Formula  Space group  System  Functional  Remark  Result
a free-standing (110) film of 4 cation layers cut from rutile (P42/mnm) TiO2  -  2×1 cell, with 2 × (O replaced by NH) on each face per 38 Å² cell  r2SCAN+rVV10  not checked against measurements  d_1,2 (cation layers numbered from the surface, mean of both surfaces) 3.213 Å; d_2,3 (cation layers numbered from the surface, mean of both surfaces) 3.275 Å
bare NiSi (010) substrate (Pnma axes, b < a, c)  -  surface Ni atom (bonded to 4 Si, and to Cl of the adsorbate; 0.2 Å above the adsorbate-free surface's top heavy atom; one of 2 alike) beside intact adsorbed SiCl4, 0.89 nm⁻² coverage  r2SCAN ΔSCF on r2SCAN+rVV10 geometries  its lab check passed, but had no case like this; the thin slab distorts; the surface is metastable, as it has a lower form; at best metastable, as a reacted form is lower  Ni 2p3/2 chemical shift referenced to the substrate's own Ni 2p3/2 line -0.88 eV; initial-state term of ΔE_B(Ni 2p3/2) relative to the substrate line -0.82 eV; final-state relaxation term in BE(Ni 2p3/2) − BE(substrate Ni 2p3/2) -0.06 eV
Al3Zr  I4/mmm  interstitial N, D023 structure  RPBE  not checked against measurements  relative formation energy of N (most stable site = 0) under extreme Al-rich conditions, at which a native defect forms at no energy cost 0.73 eV; relative formation energy of N (most stable site = 0) under extreme Zr-rich conditions, at which a native defect forms at no energy cost 0.00 eV; ΔE_f relative to the most stable N site (midpoint chemical potentials) 0.00 eV
bare Mo(110) surface  -  Mo(C6H6)2 adsorbed on a full inhibitor layer of butanethiol (bound by BuSH → C4H9S* + ½ H2; 5.9 per nm²), less one molecule per cell,, in-plane cell area 1.54 nm², pressure of the gas 10 Pa  transition-state theory on optB88-vdW//r2SCAN+rVV10  not checked against measurements; a structure isn't fully relaxed; with estimated vibrations  log10 of the equilibrium fractional coverage by the intact molecule at 250 °C, ignoring reactions -6.1
reaction Co(iPr-amd)2(g) + 4 SiH3Cl(g) → CoSi2(s) + 2 CH3CCH(g) + 2 SiCl2(g) + 4 CH3CN(g) + C2H4(g) + 11 H2(g)  -  iPr-amd: N,N'-diisopropylacetamidinate  r2SCAN+rVV10//rev-vdW-DF2  this method missed its lab check, putting depositions too far uphill  reaction energy without zero-point or thermal corrections 13.70 eV; thermodynamic driving force as ΔG of reaction at 200 °C, each gas at 1 bar 1.52 eV; thermodynamic driving force as ΔG of reaction at 300 °C, each gas at 1 bar -0.61 eV; thermodynamic driving force as ΔG of reaction at 400 °C, each gas at 1 bar -2.74 eV
c-silicon  -  substitutional Sn neighboring substitutional Zn, charge -1, spin 1/2, about C3v symmetry, nucleus: Si with 1 Zn at 2.33 Å and 3 Si at 2.33 to 2.35 Å, 3.83 Å from the atom with the most spin, mean of 3 alike  DD-PBE0 on HSE06 geometries  -  Voronoi spin population of the atom 0.030 electrons
a-Si3N4 with 4.3 NH2/nm² and 4.3 NH/nm²  -  MoO2Cl2 adsorbed on a full inhibitor layer of methanesulfonic acid (bound by MeSO3H + NH2* → CH3SO3* + NH3; 3.4 per nm²), less one molecule per cell,, slab cell with a surface area of 1.16 nm²  r2SCAN+rVV10  one patch of a glass that a learned potential made; the slab has a lower form  d(O_ads–H_surf), shortest 2.03 Å; d(Mo_ads–N_surf), shortest 2.36 Å; Δz of the precursor's Mo from the undisturbed layer's top heavy atom, positive above it -0.9 Å; net Bader charge of the adsorbed molecule -0.18 e
amorphous InGaZnO4 of low density (4.75 g/cm³)  -  Zn atom (neighbours O at 1.86, 1.87 and 1.94 Å; nearest metal Zn at 3.07 Å; 2.03 Å from the defect) at an O vacancy (charge +2; the missing O was bonded to 1 In and 3 Zn; nearest metals In at 2.0 Å, Zn at 2.0 Å, Zn at 2.3 Å, Zn at 3.1 Å and Zn at 3.2 Å)  r2SCAN  such values missed their lab check; a learned potential made the glass  ⁶⁷Zn quadrupole coupling C_Q (eQV_zz/h) 57.1 MHz; quadrupolar asymmetry parameter η_Q 0.31
adsorbed Si3H8 on the Si-terminated (011) facet of PtSi (axes chosen so that b < a < c)  -  -  optB88-vdW//rev-vdW-DF2  the same calculation in rev-vdW-DF2 missed its lab check on binding energies  ΔG_ads (harmonic approximation, 200 °C, 10 Pa) 0.63 eV; ΔG_ads (harmonic approximation, 300 °C, 10 Pa) 0.87 eV; ΔG_ads (harmonic approximation, 400 °C, 10 Pa) 1.11 eV
single Ir adatom at an A-type step on Ir(111) with Zn in every other edge site  -  -  RPBE  the adatom is metastable, as it's lower once it enters or rearranges the surface; the added element's arrangement is assumed  step attachment energy at the ascending step edge, relative to the terrace (negative if bound to the step) -1.208 eV
amorphous In2O3 (a-In2O3)  -  O atom (bonded to 3 In; 3.06 Å from the defect) at an O vacancy (charge +2; the missing O was bonded to 3 In; nearest metals In at 2.5 Å, In at 2.9 Å, In at 3.2 Å, In at 3.6 Å and In at 3.8 Å)  r2SCAN  not checked against measurements; a learned potential made the glass; includes a lasting rearrangement of the glass; without the cell's charged background, about 0.2 eV higher per unit of positive charge; with the core hole its sign may differ  initial-state chemical shift of the O 1s binding energy from its mean in the defect-free film -0.63 eV; initial-state O 1s core-level binding energy shift relative to the same atom in the defect-free structure -0.08 eV
cubic carbon  Fd-3m, no. 227  substitutional Er, q = -1, defect density 1×10²⁰ cm⁻³, without phonon-carrier scattering  PBEsol (partly with r2SCAN force constants) + T-matrix and Boltzmann transport  the same calculation in r2SCAN missed its lab check on dopants that give free carriers; from a small supercell, whose images affect the defect strongly  lattice thermal conductivity at 300 K with defect scattering from the mass difference only 500 W/m-K; lattice thermal conductivity at 300 K with defect scattering from force-constant changes only 481 W/m-K
substrate-free ZrO2 film 6 cation layers thick, cut parallel to the (100) plane of the antipolar Pbca crystal  -  Miller indices referred to a 10.1 × 5.3 × 5.1 Å cell, 1 NH3 adsorbed per 27 Å² surface cell on each side  one-shot HSE06 on r2SCAN+rVV10 orbitals and geometries  not checked against measurements  surface energy σ (mean of both faces, relative to the crystal and free NH3 at 0 K) 0.99 J/m²; relative energy (references: bulk monoclinic P21/c and free NH3, 0 K) 329.1 meV per cation; bulk energy difference ΔE, parent phase minus monoclinic (P21/c) phase 54.5 meV per cation; adsorption energy per NH3 relative to the bare film (negative if favorable) -1.284 eV
amorphous oxide of Ga and Zn in the atomic ratio 5:1  -  O atom (bonded to 3 Ga at 1.88 to 1.92 Å), quenched, defect-free, sample ID 1  r2SCAN with semicore states  such values missed their lab check; a learned potential made the glass  ¹⁷O quadrupolar coupling constant C_Q 5.58 MHz
Sn on Ga's site with added F near the interface of amorphous SiO2 on amorphous InGaZnO4 (model 2)  -  6.3 Å into the amorphous InGaZnO4 from interface 1  HISS  one site in one model; includes a wider rearrangement of the stack; not checked against measurements  F binding energy with E_F at the valence band edge of a-InGaZnO4 (free-atom reference, positive = bound) 1.21 eV; E_bind of F (isolated-atom reference, positive = stable against loss of the atom), E_F at mid-gap of amorphous InGaZnO4 2.98 eV; binding energy E_b referenced to an isolated F atom, positive for a bound state, for the Fermi level at the conduction band minimum of amorphous InGaZnO4 4.76 eV
α-aluminium oxide  -  F incorporated on the O sublattice neighboring a H interstitial, energetically preferred configuration in each charge state  HSE06  the pair may not be bound; not checked against measurements  ε(+2/0) − E_VBM at ΔV/V = -1.5% (hydrostatic) 4.921 eV; ε(+2/0) − E_VBM at ΔV/V = +1.5% (hydrostatic) 4.959 eV; CTL (+2/0) from the valence band edge at -1% strain, [100] uniaxial loading, most favourable orientation 4.923 eV; CTL (+2/0) from the valence band edge at +1% strain, [100] uniaxial loading, most favourable orientation 4.881 eV
2H-MoS2 (space group P63/mmc) with P replacing 1% of the S atoms (3.7×10²⁰ cm⁻³)  -  layered bulk, periodic dopants (q = 0), undoped r2SCAN+rVV10 cell, w/o SOC  TASK on r2SCAN+rVV10 geometries  the same calculation in HSE06 missed its lab check  hole optical effective mass (undoped host, same hole concentration, jellium background) 0.753 m_0; unscreened Drude plasma frequency of the pure host with equivalent jellium-compensated hole doping 0.822 eV
gas-phase electron-impact dissociative ionization CF3SF5 + e⁻ → CF3⁺ + SF5 + 2e⁻  -  parent molecule: trifluoromethylsulfur pentafluoride  r2SCAN-D4//ωB97X-D3(BJ)  not checked against measurements  thermochemical threshold at 0 K 11.58 eV
reaction Ru(cymene)(chd)* → Ru(cyclo[C(C(CH3)2)CHCHC(CH3)CHCH])(chd)* + H* on Ru(0001) precovered with 0.6 cymene per nm²  -  1.59 nm² cell, chd: 1,3-cyclohexadiene, cymene: p-cymene  harmonic transition-state theory on rev-vdW-DF2  this method missed its lab check on clean surfaces' barriers; any barrier to entering the layer is left out; may be too fast, as any rise to the separated fragments isn't counted  log10 of the reactive sticking coefficient at 300 °C, neglecting site blocking by the layer 0.0
p-OSG (SiCOH) with 2 CH3 per 3 Si (cell composition Si27C18O45H54)  -  reaction Si-O + HBr → Si-Br + H-O of one molecule with one Si-O bond, for one representative 1.62 Å Si–O bond, attacked Si coordinated by 3 O and 1 C, leaving O by 2 Si, Si–O–Si angle 141°  transition-state theory on r2SCAN+rVV10  not checked against measurements; the glass is a bond-switching model; rough, as the saddle's unstable mode wasn't resolved; no tunnelling or back reaction  common logarithm of the preexponential factor A in s⁻¹ (T = 900 °C, zero-point contribution included) 11.2
regular O site near the interface between amorphous In2O3 and amorphous HfO2 on top of it  -  6.5 Å into the amorphous In2O3 from interface 1, total charge +1, reaction: O-H → H on another O, sought towards the channel's middle  HSE06  one path at one site in one model; the reactants have a lower arrangement; not checked against measurements  barrier for the forward reaction 0.54 eV
monoclinic hafnium dioxide  -  Ru interstitial, spin magnetic moments of 0 and 1 μB in charge states 0 and -1, respectively, metastable in charge state -1  HISS  one charge is never the lowest (negative U); such values missed their lab check  reorganisation energy λ for q = 0, starting at the q = -1 equilibrium geometry 0.63 eV; Huang–Rhys factor for lattice relaxation after the charge-state change -1 → 0, evaluated in charge state 0 15; effective phonon energy ħΩ in charge state 0, along the 0/-1 configuration coordinate 30 meV; reorganisation energy λ for q = -1, starting at the q = 0 equilibrium geometry 0.55 eV; Huang–Rhys factor for lattice relaxation after the charge-state change 0 → -1, evaluated in charge state -1 13; effective phonon energy ħΩ in charge state -1, along the 0/-1 configuration coordinate 28 meV
gas-phase dissociative electron attachment e⁻ + AlH2(iBu) → AlH2⁻ + iBu  -  -  ωB97M-V//ωB97X-D3(BJ)  not checked against measurements  thermochemical threshold at 0 K 2.29 eV
surface reaction COOH_ads → CO_ads + OH_ads at the Al/Ir-terminated (110) surface of IrAl  -  -  rev-vdW-DF2  this method missed its lab check  forward barrier E_a,fwd, referenced to the adsorbed reactant 0.78 eV
(0001)-oriented wurtzite-phase ZnO, surface-hydroxylated to 5.6 bridging OH groups/nm²  -  surface O atom (bonded to H and 2 Zn; accepting an H bond from O; 0.2 Å above the adsorbate-free surface's top heavy atom) beside reacted acetic acid (split into C2H3O2 (on Zn) and H (on O)), 0.92 nm⁻² coverage  r2SCAN ΔSCF on r2SCAN+rVV10 geometries  the slab has an unscreened polarization field; other products may be lower  final-state relaxation term in BE(O 1s) − BE(substrate O 1s) 1.05 eV
amorphous oxide of In and Ga in the atomic ratio 3:1  -  O atom (bonded to 3 Ga; 2.85 Å from the defect) at an O vacancy (charge 0; the missing O was bonded to 1 In and 2 Ga; nearest metals Ga at 2.0 Å, In at 2.0 Å, Ga at 2.7 Å, Ga at 3.2 Å and In at 3.5 Å)  LAK on r2SCAN geometries  such values missed their lab check; a learned potential made the glass  ¹⁷O quadrupolar coupling constant C_Q 4.40 MHz
rhombohedral LN  R3c, no. 161  Cl incorporated on the O sublattice, atoms exchanged with reservoirs of the pure elements  rev-vdW-DF2 with HSE06 band edges  not converged with the cell's size; not checked against measurements  ΔH_f (E_F = E_VBM + E_g/2) 1.80 eV; ground-state defect charge for E_F − E_V = E_g/2 1 e
H_i in a-In-Ga-O (In:Ga = 2:1)  -  structure 6, 180 atoms per cell, E_F = E_C, μ = ½E(H2)  r2SCAN  a learned potential made the glass; not checked against measurements  formation energy E^f[X^q] of the lowest-energy site, q = +1 -1.38 eV; ΔE_f(q = -1) at the lowest-energy site, with q = -1 limited to the hydride 0.94 eV; E_form at the most stable site (OH beside 2 trapped e⁻, q = -1) 0.10 eV
isolated neutral Cl–Rh diatomic system  -  for the lowest state found, signed by the polarity of the rhodium end  scalar-relativistic r2SCAN  -  dipole moment μ at an interatomic distance of 1.2 Å 0.86 D; dipole moment μ at an interatomic distance of 1.3 Å 1.13 D; dipole moment μ at an interatomic distance of 1.4 Å 1.25 D; dipole moment μ at an interatomic distance of 1.5 Å 1.38 D; dipole moment μ at an interatomic distance of 1.6 Å 1.58 D; dipole moment μ at an interatomic distance of 1.8 Å 2.25 D
rutile SnO2  P42/mnm  N migration by the vacancy mechanism, path: the lowest for long-range travel along one line, on O's site, paired with a vacancy of O, charge +1  r2SCAN  a rival form or path lies close; not checked against measurements  migration barrier at a hydrostatic volumetric strain of -1.5% 1.954 eV; migration barrier at a hydrostatic volumetric strain of +1.5% 2.011 eV; hopping barrier for (001) biaxial strain of -2% 1.812 eV; hopping barrier for (001) biaxial strain of +2% 2.086 eV; diffusion barrier for the most favourable orientation under uniaxial [100] loading, strain -1% 1.910 eV; diffusion barrier for the most favourable orientation under uniaxial [100] loading, strain +1% 1.941 eV
amorphous SiO2 with 4.1 OH/nm²  -  reaction [C5H13O2Si]* + Ru(PhEt)(Et-chd) → [C5H13O2Si]Ru(PhEt)* + Et-chd (Ru(PhEt)(Et-chd) = (1-ethyl-1,4-cyclohexadiene)(ethylbenzene)ruthenium) at a full inhibitor layer of trimethoxy(propyl)silane (bound by Si(nPr)(OMe)3 + H* → SiC5H13O2* + CH4O; 2.8 per nm²), in-plane cell area 1.45 nm², pressure of the gas 10 Pa  transition-state theory on r2SCAN+rVV10  not checked against measurements; crowded by its periodic images; from a constrained structure, not a true saddle; one patch of a glass that a learned potential made; the constraint may raise the top; the slab has a lower form; the true top may be higher; with estimated vibrations  E_a(from adsorbed state, 250 °C) in the Arrhenius rate law 2.99 eV; log₁₀ of the Arrhenius prefactor for the surface reaction starting from the adsorbed state, in s⁻¹, at 250 °C 13.0; log10[k(250 °C)/s⁻¹] for the adsorbed precursor state reacting -15.8
scission of the Si–N bond in a corner Si(OH)-NH moiety of the Si4(NH)6 cage, a molecular model of silicon nitride with H substituents at the remaining corners, by HF in an aqueous medium  -  associative pathway, 3 additional explicit waters, etchant concentration 1 mol/L  ωB97M-V/SMD//B3LYP-D4  this method missed its lab check; ωB97M-V's Si-N barriers are far below those from measured etch rates  ΔE‡_elec(gas) contribution to ΔG‡ (25 °C) 48.1 kJ/mol; continuum solvation contribution to ΔG‡ at 25 °C -29.9 kJ/mol; ZPE contribution to ΔG‡ at 25 °C -1.5 kJ/mol; thermal enthalpy part of the Gibbs energy barrier at 25 °C 1.0 kJ/mol; −TΔ‡S (25 °C) -2.7 kJ/mol